- Ru$_2$CuAl$_3$ intermetallic (Cmmm, no. 65), pressurized to 7.5 GPa: r²SCAN d$_{max}$ from Al to its first coordination shell 3.018 angstrom, dilatation ΔV/V -3.576 %
- scandium gallium aluminum nitride ScGaAl$_2$N$_4$ (Cm, no. 8), -3% [001] uniaxial strain: PBEsol d$_{max}$ from Al to its first coordination shell 1.946 angstrom, average transverse strain 0.970 %
- ordered AlSb$_{0.6}$As$_{0.4}$ (Cm, no. 8), under biaxial strain of +2.25% in the (001) plane: HSE06 d$_{max}$ from Al to its first coordination shell 2.696 angstrom, out-of-plane strain normal to (001) -1.714 %
- GaAlB$_2$N$_4$ (Amm2, no. 38), under biaxial strain of +1.6% in the (001) plane: r²SCAN d$_{max}$ from Al to its first coordination shell 1.854 angstrom, out-of-plane strain normal to (001) -1.086 %
- indium aluminum phosphide InAl$_2$P$_3$ (Imm2, no. 44), pressurized to 1 GPa: r²SCAN d$_{max}$ from Al to its first coordination shell 2.375 angstrom, dilatation ΔV/V -1.164 %
- Sc6AlGaSi4 (C2/m), biaxial ε∥ = +0.8%, (001) plane: r²SCAN d$_{max}$ from Al to its first coordination shell 2.822 angstrom, out-of-plane strain normal to (001) -0.197 %
- Ca$_2$Mg$_2$Au$_4$AlGa (C222, no. 21), under biaxial strain of -1.5% in the (010) plane: r²SCAN d$_{max}$ from Al to its first coordination shell 2.917 angstrom, out-of-plane strain normal to (010) 1.614 %
- Sc$_2$Ru$_2$Al intermetallic (Immm, no. 71): r²SCAN d$_{max}$ from Al to its first coordination shell 2.540 angstrom
- Al$_2$BP$_3$ (Imm2, no. 44), under biaxial strain of +2.25% in the (001) plane: PBEsol d$_{max}$ from Al to its first coordination shell 2.387 angstrom, out-of-plane strain normal to (001) -1.850 %
- TiSi2-type RuAl$_2$, under biaxial strain of -1% in the (100) plane: r²SCAN d$_{max}$ from Al to its first coordination shell 2.725 angstrom, out-of-plane strain normal to (100) 0.506 %
- potassium mercury aluminum sulfide KHg$_2$AlS$_4$ (I222, no. 23), pressurized to 0.5 GPa: r²SCAN d$_{max}$ from Al to its first coordination shell 2.266 angstrom, dilatation ΔV/V -2.201 %
- Cr$_2$FeAl intermetallic (Pmmm, no. 47): PBEsol (remark: doubtful) d$_{max}$ from Al to its first coordination shell 2.894 angstrom